First-principles data

When the reaction O-H* + Ru(cymene)(chd) → O-Ru(chd)(cymene·H)* (Ru(cymene)(chd) = (1,3-cyclohexadiene)(p-cymene)ruthenium) at a full inhibitor layer of acetic acid (bound by AcOH + OH* → C2H3O2* + H2O; 3.4 per nm²) on a-SiO2 with a surface OH coverage of 4.1 per nm² (1.45 nm² surface unit cell, gas-phase pressure of 10 Pa) is calculated with transition-state theory on HSE06-D3(BJ)//r2SCAN+rVV10 (remark: not checked against measurements; an unconfirmed saddle; one patch of a glass that a learned potential made; the slab has a lower form; with estimated vibrations), the log10 of the rate constant from the adsorbed state in s⁻¹ at 250 °C is -17.7.
We ran transition-state theory on rev-vdW-DF2//r2SCAN+rVV10 on the reaction [C6H6N]* + Ru(tmm)(CO)3 → [C6H6N]Ru(tmm)(CO)2* + CO (Ru(tmm)(CO)3 = tricarbonyl(trimethylenemethane)ruthenium) at a full inhibitor layer of aniline (bound by aniline + OH* → C6H6N* + H2O; 4.2 per nm²) on a-HfO2 with a surface OH coverage of 6.7 per nm² (1.19 nm² surface unit cell, gas-phase pressure of 10 Pa) (remark: not checked against measurements; from a constrained structure, not a true saddle; one patch of a glass that a learned potential made; with estimated vibrations) and found that its log10 of the rate constant from the adsorbed state in s⁻¹ at 250 °C is -28.8.
We ran transition-state theory on HSE06-D3(BJ)//r2SCAN+rVV10 on the reaction RuO4 → RuO4* (in which the surface's Si-N bond parts) at a full inhibitor layer of acetic acid (bound by AcOH + NH2* → C2H3O2* + NH3; 4.3 per nm²), less one molecule per cell, on amorphous Si3N4 with surface densities of 4.3 NH2 and 4.3 NH per nm² (1.16 nm² surface unit cell, gas-phase pressure of 10 Pa) (remark: not checked against measurements; an upper limit; from a constrained structure, not a true saddle; its edge-sharing tetrahedra may be unusually reactive; one patch of a glass that a learned potential made; other bonds change too; the slab has a lower form; the true top may be higher; with estimated vibrations) and found that its log10 of the rate constant from the adsorbed state in s⁻¹ at 250 °C is 1.1.
When the reaction Ru(dmbd)(CO)3 → C9H9O3Ru* + H* (by C-H scission, on the surface's metal atoms; Ru(dmbd)(CO)3 = tricarbonyl(2,3-dimethylbutadiene)ruthenium) on Ru(0001) with O adatoms occupying 25% of the hcp hollow sites in a (2×2) array (1.01 nm² surface unit cell, gas-phase pressure of 10 Pa) is calculated with transition-state theory on optB88-vdW//r2SCAN+rVV10 (remark: r2SCAN+rVV10 missed its lab check on sticking probabilities; with estimated vibrations), the log10 of the rate constant from the adsorbed state in s⁻¹ at 250 °C is -2.5.
We ran transition-state theory on optB88-vdW//r2SCAN+rVV10 on the reaction [C4H9S]* + Mo(NtBu)2(NMe2)2 → NMe2* + [C4H9S]Mo(NtBu)2(NMe2) (Mo(NtBu)2(NMe2)2 = bis(tert-butylimido)bis(dimethylamido)molybdenum) at a full inhibitor layer of butanethiol (bound by BuSH → C4H9S* + ½ H2; 5.9 per nm²) on bare Mo(110) (1.54 nm² cell, gas at 10 Pa) (remark: not checked against measurements; a surface atom is drawn up, over an unknown barrier; an inhibitor lifts off the surface, over an unknown barrier; from a constrained structure, not a true saddle; with estimated vibrations) and found that its log10 of the rate constant from the adsorbed state in s⁻¹ at 250 °C is -69.0.
When the reaction [C2H6N]* + Hf(NEtMe)4 → NEtMe* + [C2H6N]Hf(NEtMe)3 (Hf(NEtMe)4 = tetrakis(ethylmethylamido)hafnium) at a full inhibitor layer of bis(dimethylamino)dimethylsilane (bound by SiMe2(NMe2)2 → SiC4H12N* + C2H6N*; 1.3 per nm²) on bare tungsten(110) (1.48 nm² surface unit cell, gas-phase pressure of 10 Pa) is calculated with transition-state theory on optB88-vdW//r2SCAN+rVV10 (remark: not checked against measurements; from a constrained structure, not a true saddle; with estimated vibrations), the log10 of the rate constant from the adsorbed state in s⁻¹ at 250 °C is -23.6.
We ran transition-state theory on optB88-vdW//r2SCAN+rVV10 on the reaction butanal → butanal* (bound by its C and its O) on a-Al2O3 with a surface OH coverage of 7.2 per nm² (1.11 nm² surface unit cell, gas-phase pressure of 10 Pa) (remark: r2SCAN+rVV10 missed its lab check on sticking probabilities; includes a surface proton's move; one patch of a glass that a learned potential made; the slab has a lower form; with estimated vibrations) and found that its log10 of the rate constant from the adsorbed state in s⁻¹ at 250 °C is 6.9.